Within r2SCAN meta-GGA, one impact of a neutral 50 eV Ar atom on (2×1)-O phase on Mo(110), with half a monolayer of O in threefold hollow sites (incident at 55° from the normal, on a line that passes 1.28 Å from O 1.1 Å above the top and 1.56 Å from Mo at the top, slab at 0 K, at the moment of the greatest force on the projectile) (remark: not checked against measurements; one trajectory, not a mean) is found to have a potential energy (relative to the slab at rest and the projectile far away) of 11.85 eV. One impact of a neutral 5 eV O atom on reconstructed F-terminated a-SiO2 surface (normal incidence, impact line 0.56 Å from a F atom 1.4 Å below the top and 0.92 Å from a Si atom 2.3 Å below the top, slab at 0 K, at peak force on the projectile) was studied in RPBE on r2SCAN geometries (remark: not checked against measurements; one trajectory, not a mean; a learned potential made the glass), where its potential energy (relative to the slab at rest and the projectile far away) equals 3.67 eV.